Relaxed structures from a DFT study of a free-standing 0.87 nm diameter [110] nanowire of Co (Fm-3m); 14 atoms per repeat

They can include metastable forms, forms that only their symmetry keeps from distorting, and reference structures, such as a clean host or a free molecule. Many lattices were held, and may come from another functional.

A wire (14 Co atoms, net moment 24.3 μB), relaxed in PBEsol:
14
Lattice="2.4482 0 0 0 18.3 0 0 -9.15 15.8483" pbc="T F F"
Co 0 2.504 5.006
Co 1.224 4.574 4.987
Co 0 6.63 5.019
Co 0 1.133 6.944
Co 1.224 3.139 6.909
Co 0 5.294 6.908
Co 1.224 7.345 6.946
Co 1.224 1.805 8.903
Co 0 3.856 8.94
Co 1.224 6.011 8.939
Co 0 8.017 8.904
Co 0 2.52 10.83
Co 0 6.646 10.842
Co 1.224 4.576 10.862
